harmonic transition-state theory on r²SCAN+rVV10//rev-vdW-DF2 gives the reaction CH3CH2CH2* → CH3CHCH2* + H* on Ni/Si-terminated NiSi(111) (remark: the same calculation in rev-vdW-DF2 missed its lab check on barriers; the barrier may be too low, as DFT didn't follow the whole path) a log10 of the forward rate coefficient in s⁻¹ at 200 °C of -1.3, a log10 of the forward rate coefficient in s⁻¹ at 300 °C of 1.1, a log10 of the forward rate coefficient in s⁻¹ at 400 °C of 2.9 and a log10 of the reverse rate constant in s⁻¹ at 300 °C, per site at unit coverages of -1.4.
ωB97X-D3(BJ) gives the gas-phase silylation Mo(CH2CHCH2)Cp(CO)2 + SiH4 → Mo(SiH3)Cp(CO)2 + CH3CHCH2 an entropy of activation at 298 K and 1 bar (singlet pathway, from separated reactants) of -131.6 J/(mol K) and a zero-point energy correction to the activation enthalpy from separated reactants (singlet pathway) of 0.7 kJ mol⁻¹.
r²SCAN+rVV10 predicts that a free-standing (110) slab of polar orthorhombic (Pca21) ZrO₂ with 8 cation layers (polar c axis, +1.5% in-plane biaxial strain, unpassivated) (remark: not checked against measurements) has an effective coordination number in cation layer 1 from the surface, averaged over both faces of 5.1, an effective coordination number in cation layer 2 from the surface, averaged over both faces of 6.5, an effective coordination number in cation layer 3 from the surface, averaged over both faces of 6.8 and an effective coordination number in cation layer 4 from the surface, averaged over both faces of 6.7.
r²SCAN+rVV10//rev-vdW-DF2 predicts that Pt(MeCp)(CH3)3 adsorbed on Si-terminated PtSi(011) (axes b < a < c) precovered with 3.8 N(CH3)2 per nm² (1.58 nm² cell) (remark: the same calculation in rev-vdW-DF2 missed its lab check on clean surfaces) has an energy of adsorption (negative = exothermic) of -0.60 eV.
PBEsol + Boltzmann transport with a constant mean free path gives PbNb3S6 (P63/mcm) (r2SCAN structure) (remark: the same calculation in r2SCAN missed its lab check; so anisotropic that a polycrystal's value can lie far from the mean) an ordinary RH at 295 K (H ∥ a, low-field limit, negative if electron-like) of 8.79 ×10⁻¹⁰ m³/C, a 295 K low-field ordinary Hall coefficient (B along c, electrons negative, holes positive) of 16.0 ×10⁻¹⁰ m³/C and an orientation-averaged normal Hall coefficient at 295 K (low field, negative for n-type conduction) of 11.2 ×10⁻¹⁰ m³/C.
r²SCAN-D4//ωB97X-D3(BJ) gives dissociative electron ionisation of isolated Te(OH) (products: Te, OH⁺, 2 e⁻) (remark: not checked against measurements) a thermodynamic energy threshold E_thr at 0 K of 15.60 eV.
r²SCAN on HSE06 geometries gives the vacancy-Hf pair (VO–HfSi) in low quartz (O₂Si) (charge -1, spin 1/2, about C1 symmetry, nucleus: Hf with 3 O at 1.96 to 1.97 Å and 1 Si at 2.62 Å, part of the defect and with the most spin) (remark: hardly checked against measurements for such a metal; a lower, rearranged state exists; the orbital term is left out, and may be large; the isotropic part lacks core polarization) an isotropic component of the ¹⁷⁷Hf hyperfine tensor of 52.0 MHz and a dipolar ¹⁷⁷Hf hyperfine coupling constant T (A∥ = a_iso + 2T) of 18.1 MHz.
DD-RSH-CAM gives interstitial Cr in MgAl2O4 spinel (Fd-3m) (remark: a lower state may be missing; this method missed its lab check on levels) a ZPL position for hole capture by a center of charge +2 of 4.89 eV, a lattice relaxation energy for hole capture by the +2 charge state of 2.32 eV, an average phonon energy ⟨ħω⟩ for hole trapping at a defect of charge +2 of 76 meV, a classical barrier height Eb for nonradiative h⁺ capture at q = +2 of 0.71 eV, an emission peak energy for radiative hole capture in charge state +2 of 2.56 eV and an emission bandwidth at room temperature for hole capture by a center of charge +2 of 1.04 eV.
PBEsol predicts that Rh₃V (Pm3̄m) (r²SCAN geometry) has a Fermi velocity averaged over the Fermi surface of 5.71 ×10⁵ m/s.
r²SCAN+rVV10 predicts that the reaction Si-O + HF → Si-F + H-O of one molecule with one Si-O bond in organosilicate glass (SiCOH) with one methyl group to each Si (modelled as Si22C22O33H66) (at one 1.64 Å bond picked for a low transition state, with the attacked Si bonded to 2 O and 2 C, and the leaving O to 2 Si at an angle of 137° to the bond) (remark: barely checked against measurements; the glass is a bond-switching model; probably about 0.2 eV too low, to judge by coupled cluster on molecules; the highest of 2 saddles) has a saddle-point energy (isolated molecule + pristine glass taken as zero) of 0.58 eV and a barrier height from the molecule's lowest-energy configuration adjacent to the bond of 1.08 eV.
rev-vdW-DF2//r²SCAN+rVV10 predicts that the etch step (*Ge)GeCl3 + *Ge-Cl → *Ge-*Ge + GeCl4(g), where the two that stay were already bonded before the step (GeCl4 leaving, with a neighbour's Cl; once the site has reacted with 2 Cl2) on Ge(100)-(2×1) surface with every surface dimer terminated by one Cl per atom (1.28 nm² surface cell) (remark: not checked against measurements; includes the strain of a crowded layer) has a surface reaction energy before product desorption of -0.37 eV.
r2SCAN gives C11b MoSi₂ with Ag substituted on Si sites at the (112)[11̄0] symmetric tilt grain boundary (1 solute atom per 0.82 nm²) (remark: not checked against measurements; the solute relaxes over 1 Å off that site) an energy of the solute at its most stable segregation site minus that on a substitutional site in bulk MoSi₂ of -0.91 eV.
PBEsol predicts that randomly placed B atoms on C sites in WC (P-6m2) (2.9 per 100 lattice sites, or 6% of the C sites) has a density of 15.7 g/cc and a volume dilatation referred to a perfect lattice of as many sites (uncertain by no less than 0.5 percentage points) of 0.4 %.
HSE06 gives the F-C pair (FO–CAl) in alpha-Al₂O₃ (ground-state configuration in each charge state) (remark: not checked against measurements) an Ω_rel at q = 0 of 1.0 Å3, a strain derivative of the formation energy in charge state 0 under tensile biaxial strain in the (001) plane of 48 meV/%, a lowest slope of formation energy vs. tensile strain among defect orientations, uniaxial stress along [100], charge 0 of 8 meV/% and a rate of change of the formation energy with uniaxial-stress tensile strain along [100], q = 0, highest value over orientations of 29 meV/%.
r2SCAN gives a Zn atom (bonded to 4 O; 3.30 Å from the defect) at an O vacancy holding one H (charge +1; as H on metal; the missing O was bonded to 2 In and 1 Ga; nearest metals Ga at 1.9 Å, In at 2.3 Å, In at 2.6 Å, Zn at 2.8 Å and In at 3.1 Å) in amorphous InGaZnO₄ quenched at 270 K/ps (remark: such values missed their lab check; a learned potential made the glass) a ⁶⁷Zn quadrupolar coupling constant C_Q of 43.5 MHz and an electric-field-gradient (EFG) asymmetry η of 0.83.
transition-state theory on rev-vdW-DF2//r²SCAN+rVV10 predicts that SiCl4 adsorbed on H–Si(110) (every top-layer Si singly H-terminated) (in-plane cell area 1.25 nm², pressure of the gas 10 Pa) (remark: not checked against measurements) has a log10 θ_mol,eq (fractional, non-reactive) at 250 °C of -9.5.
r2SCAN predicts that the three-layer twin on (111) in Ag (Fm3̄m) (both interfaces combined) (remark: not checked against measurements) has a fault energy per unit area of 19.8 mJ/m² and an unrelaxed fault energy of 20.1 mJ/m².
r²SCAN ΔSCF predicts that the O-B pair (ON–BSi) in β-N₄Si₃ (P6₃/m) (charge 0, on the N site with 3 Si at 1.73 Å, atom: Si with 1 O at 1.65 Å and 3 N at 1.73 Å, 1.6 Å from the defect) (remark: such values missed their lab check; the frozen core may make Si's shifts 10 to 20% too large) has a Si 2p core-level shift (CLS) referenced to the ideal bulk crystal of 0.31 eV, an initial-state term of ΔEB(Si 2p) (defective minus perfect crystal) of 0.19 eV and a final-state term of the Si 2p CLS (referenced to the defect-free bulk) of 0.12 eV.
r²SCAN+rVV10 gives a neutral N atom on P's site in clean mixed-dimer InP(001)-(2×4) surface (2.77 nm² surface cell) a mean N–host bond distance with N in the 3rd atomic layer of 2.23 Å, a mean length of the N atom's bonds to the host (in the fifth atomic layer) of 2.23 Å and a mean length of the N atom's bonds to the host (in the seventh atomic layer) of 2.23 Å.
DLPNO-CCSD(T)/CBS//B3LYP-D4 plus ωB97M-V/SMD solvation predicts that the aqueous cleavage of the Si-H bond of Si(SiH3)(NH2)(OH)-H (a cluster model of silicon with nitrogen) by HF2⁻ (associative alternative to the lowest reaction path identified, at 1 M etchant with 3 more explicit waters) (remark: this method missed its lab check) has a Gibbs free energy of activation ΔG‡ at 25 °C for the greatest climb from the reactants or any previously reached minimum of 82.1 kJ mol⁻¹.
B3LYP-D4/C-PCM gives HCl-mediated Al–Sb bond scission in the AlSb model cluster Al(OH)₂(H₂O)-SbH₂ in water (3 extra explicit H2O, [preassociated etchant] = 1 M, via initial coordination of the entering group to the metal) (remark: this method missed its lab check; the metal has fewer neighbors than in many solids, so may react far more easily than its film; the metal may hold too few waters; ωB97M-V's barriers on metals are below measured ones) a Gibbs free energy increase at 25 °C between the two points that define the ωB97M-V barrier of 45.6 kJ mol⁻¹.
r²SCAN+rVV10 predicts that CH₂F₂/Ru(0001), clean surface (0.99 intact molecules per nm²) has a q_ads (Bader, net) of -0.05 e and a Δφ upon adsorption of -0.74 eV.
HSE06 gives As on O's site in monoclinic HfO2 (P21/c) (on the O site with 4 Hf neighbours at a mean 2.20 Å, net spin 0 μB at charge +3 and 1 μB at charge +2, in a metastable form at charge +2) (remark: it has rearranged away from the named sites; one charge is never the lowest (negative U)) a mass-weighted displacement ΔQ between charge states +3 and +2 of 4.23 amu^½ Å and a maximum displacement of any atom between the q = +3 and q = +2 geometries of 0.37 Å.
rev-vdW-DF2//r²SCAN+rVV10 gives the reaction C (adatom) + Si (top layer) → C (top layer) + Si (adatom) (an adatom's exchange into the top layer) on biaxially strained (−1.5%) clean Si(001)-(2×1) (2.29 nm² surface cell) (remark: not checked against measurements) an activation barrier of 0.94 eV and a reverse barrier of 1.48 eV.
r²SCAN on r²SCAN+rVV10 geometries gives a C atom (bonded to 3 H and C) of intact adsorbed BuNH2 on Mo(110)-(2×1) with 0.5 ML of O in threefold hollow sites (surface coverage 0.89 nm⁻²) (remark: the hole is probably overscreened in this small cell) a Bader atomic charge q(C) in the core-hole final state, hole charge counted of -1.12 e and a Bader electrons gained by the adsorbate upon core-hole creation (overestimates the charge transfer) of 0.24.
LAK on r²SCAN geometries predicts that an O atom (bonded to 3 Ga; 3.21 Å from the defect) at an O vacancy (charge 0; the missing O was bonded to 1 In, 2 Ga and 1 Zn; nearest metals In at 1.4 Å, Ga at 1.8 Å, Zn at 2.5 Å, Ga at 2.5 Å and Ga at 3.5 Å) in a-In–Ga–Zn–O with cation ratio In:Ga:Zn = 1:2:1 (remark: such values missed their lab check; a learned potential made the glass) has a ¹⁷O quadrupole coupling C_Q (eQV_zz/h) of 4.85 MHz.
ωB97M-V/SMD//B3LYP-D4 gives the aqueous cleavage of the Si-N bond of Si(NHSiH3)F2-NHSiH3 (a cluster model of silicon nitride) by OH⁻ (3 further explicit waters, etchant at 1 mol/L, associative path) (remark: this method missed its lab check; the change with temperature is unreliable; ωB97M-V's Si-N barriers are far below those from measured etch rates) a Gibbs free energy of activation ΔG‡ at 80 °C for the greatest climb from the reactants or any previously reached minimum of 55.5 kJ mol⁻¹ and a log10(k_Eyring/s⁻¹) per bond at 80 °C with 1 mol/L etchant of 4.7.
PBEsol on rescaled r²SCAN geometries predicts that O bound to the Al vacancy in AlN₂Ti (I4₁/amd) (O next to 2 Al and 3 Ti and 1 N, host N displaced off the lattice sites, including the vacancy's formation, O taken from H2O with release of H2, removed Al referred to the pure element) (remark: not checked against measurements; a site further from the vacancy may bind it more) has a solution energy E_sol excluding zero-point energy of 4.81 eV and an energy of dissolution (r2SCAN ZPVE included) of 4.61 eV.
CCSD(T)//ωB97X-D3(BJ) gives gaseous TiI4 (name: titanium tetraiodide) a vertical ionization energy of 9.19 eV.
PBEsol predicts that B4 AlN with 4.17% cation deficiency and 4.17% nitrogen deficiency in the form of charge-compensating vacancies (unstrained Al₄₆N₄₆ supercell) (remark: the same calculation in r2SCAN+rVV10 missed its lab check) has a kt2 (electromechanical coupling) of 8.6 %.
HSE06 gives vacancy–substitutional complex V_S–Fe_Mo in a freestanding 2H-MoS₂ sheet (remark: a charge is only barely stable; such values missed their lab check) a charge-state transition level (-1/-2) referenced to the VBM of 2.22 eV, a charge-state transition level (-1/-2) under the CBM of 0.00 eV and a defect level ε(-1/-2) with respect to the vacuum level of -4.15 eV.
r2SCAN predicts that S on O's site in beta-Ga2O3 (C2/m) (charge +2, on the O site with 3 Ga at 1.84 to 1.94 Å, atom: O with 1 S at 1.69 Å and 2 Ga at 1.95 to 2.19 Å, 1.7 Å from the defect) has an O Bader charge q (ground state) of -1.17 e and a Δq_Bader(O) relative to the pristine bulk of 0.13 e.